With r2SCAN+rVV10, we obtain for a loss peak (mostly the umbrella of CH3 bonded to Mo and Si) in the infrared difference spectrum (after less before, reacting groups only, field normal to the surface, 20 cm-1 line width) of the step Cl* + SiMe3* → SiMe3Cl (earlier: SiMe3Cl dissociates at its bond to Cl) on bare molybdenum (110) substrate (1.1 nm² per periodic cell) (remark: not checked against measurements; the product may have lower forms) an IR int. loss (normalized per cell, height-matched single line) of 1.9 km/mol.
With r2SCAN+rVV10, we obtain for a loss peak (mostly the O-H stretch of OH bonded to Ga) in the infrared difference spectrum (after less before, reacting groups only, field normal to the surface, 20 cm-1 line width) of the step O-Si(SiCl3)Cl2* + H2O → O-Si(SiCl3)Cl(OH)* + HCl (earlier: Si2Cl6 binds at O-H and loses Cl as HCl; SiCl3 = trichlorosilyl) on OH-terminated amorphous InGaZnO4 (6.9 OH nm⁻²) (1.2 nm² per periodic cell) (remark: not checked against measurements; one small patch, and a learned potential made the glass; the product may have lower forms) an IR int. loss (normalized per cell, height-matched single line) of 1.8 km/mol.
With r2SCAN+rVV10, we obtain for a loss peak (mostly the antisymmetric B-F stretch of F bonded to B) in the infrared difference spectrum (after less before, reacting groups only, field normal to the surface, 20 cm-1 line width) of the step F* + BF2* → BF3 (earlier: BF3 dissociates at its bond to F) on bare Rh(111) (1.0 nm² cell) (remark: not checked against measurements; the product may have lower forms) an IR int. loss (normalized per cell, height-matched single line) of 13 km/mol.
With r2SCAN+rVV10, we obtain for a loss peak (mostly the O-H stretch of hydrogen-bonded OH bonded to Si) in the infrared difference spectrum (after less before, reacting groups only, field normal to the surface, 20 cm-1 line width) of the step O-Ru(C5H5)* + H2O → O-Ru(OH)* + CpH (earlier: RuCp2 binds at O-H and loses Cp as CpH) on Q³ α-cristobalite SiO2(101) surface (4.9 SiOH nm⁻²) (1.6 nm² per periodic cell) (remark: not checked against measurements; the product may have lower forms) an IR int. loss (normalized per cell, height-matched single line) of 17 km/mol.
With r2SCAN+rVV10, we obtain for a loss peak (mostly the C-H stretch of CH3 bonded to N; the 3rd highest in wavenumber of 3 such) in the infrared difference spectrum (after less before, reacting groups only, field normal to the surface, 20 cm-1 line width) of the step NMe2* → NMe* + CH3* (earlier: NMe2 is adsorbed alone) on bare ruthenium (0001) substrate (1.0 nm² per periodic cell) (remark: not checked against measurements; the product may have lower forms) an IR int. loss (normalized per cell, height-matched single line) of 10 km/mol.
Calculations on a loss peak (mostly the N-H stretch of NH bonded to three Al) in the infrared difference spectrum (after less before, reacting groups only, field normal to the surface, 20 cm-1 line width) of the step N-H* + N-Hf(NH2)3* → (N)2Hf(NH2)2* + NH3 (earlier: HfCl4 binds at N-H and loses Cl as HCl, then NH3 replaces the grafted group's Cl with NH2, releasing HCl (three times)) on AlN(10-10), with one NH2 on each top Al and one H on each top N (0.9 nm² cell) with r2SCAN+rVV10 (remark: not checked against measurements; the product may have lower forms) yield an IR int. loss (normalized per cell, height-matched single line) of 5.2 km/mol.
With r2SCAN+rVV10, we obtain for a loss peak (mostly the free N-H stretch of hydrogen-bonded NH2 bonded to Hf and Si) in the infrared difference spectrum (after less before, reacting groups only, field normal to the surface, 20 cm-1 line width) of the step N-HfCl2(NH2)* + NH3 → N-HfCl(NH2)2* + HCl (earlier: HfCl4 binds at N-H and loses Cl as HCl, then NH3 replaces the grafted group's Cl with NH2, releasing HCl) on β-Si3N4(0001) surface terminated with 6.0 NH2 and 6.0 NH per nm² (1.5 nm² per periodic cell) (remark: not checked against measurements; the product may have lower forms) an IR int. loss (normalized per cell, height-matched single line) of 10 km/mol.
Calculations on a loss peak (mostly the O-H stretch of OH bonded to Ge) in the infrared difference spectrum (after less before, reacting groups only, field normal to the surface, 20 cm-1 line width) of the step O-H* + Hf(NEtMe)4 → O-Hf(NEtMe)3* + HNEtMe on Ge(100)-(2×1), with one OH and one H on each dimer, and every OH on the same side of the row (1.3 nm² cell) with r2SCAN+rVV10 (remark: not checked against measurements; the product may have lower forms) yield an IR int. loss (normalized per cell, height-matched single line) of 47 km/mol.